DFT results

r2SCAN+rVV10 predicts that Ba1 N2 Ti1 (P2_1/c) has a modulus of rigidity (G) of 27 GPa and a Young's modulus E of 72 GPa. r²SCAN predicts that Ge1 Ir1 Pd2 Te2 (Pnma) has a modulus of rigidity (G) of 40 GPa and a Young's modulus E of 108 GPa. r²SCAN gives Mg5 O4 Te1 (P-42_1m) a modulus of rigidity (G) of 22 GPa and a Young's modulus E of 52 GPa. r²SCAN gives C4 Ru1 Sc3 (Immm) a modulus of rigidity (G) of 120 GPa and a Young's modulus E of 299 GPa. r²SCAN gives Hg6 Mg8 Ti1 Zn1 (Pmm2) a modulus of rigidity (G) of 22 GPa and a Young's modulus E of 59 GPa. r2SCAN+rVV10 predicts that Mg8Hg2AlMoTe12 (P1) has a modulus of rigidity (G) of 12 GPa and a Young's modulus E of 32 GPa. r²SCAN gives Al1 Ir2 Mg2 (I4/mmm) a modulus of rigidity (G) of 83 GPa and a Young's modulus E of 198 GPa. r2SCAN+rVV10 predicts that Co3 Ge3 K1 La1 (P4/nmm) has a modulus of rigidity (G) of 31 GPa and a Young's modulus E of 77 GPa.